Calculated properties

formula  system  theory  remark  result
F-terminated amorphous Al$_{2}$O$_{3}$ (7.2 F nm⁻²)  C atom (bonded to H, 2 C and Co; one of 5 alike) of intact adsorbed CoCp(CO)2, adsorbed at an areal density of 0.90/nm²  HSE06 ΔSCF on r²SCAN+rVV10 geometries  not checked against measurements; one small patch, and a learned potential made the glass; the surface is metastable, as it has a lower form; a bond of the surface opens  core-level C 1s binding-energy shift (relative to C bonded to H, 2 C and Co in gaseous CoCp(CO)2) 0.11 eV
0.25 ML O(hcp)/Ru(0001)-(2×2)  C atom (in CO; bonded to O, and to Ru of the surface) of reacted COS (split into CO (on Ru) and S (on Ru)), adsorbed at an areal density of 0.99/nm²  r²SCAN ΔSCF on r²SCAN+rVV10 geometries  not checked against measurements; other products may be lower  XPS chemical shift of C 1s vs. C bonded to O and S in the free COS molecule, corrected by adding the adsorbate-free surface's work function -4.61 eV; initial-state part of the C 1s shift (relative to C bonded to O and S in gaseous COS, after adding the adsorbate-free surface's work function) -0.81 eV; final-state (screening) part of the C 1s shift (relative to C bonded to O and S in gaseous COS, after adding the adsorbate-free surface's work function) -3.80 eV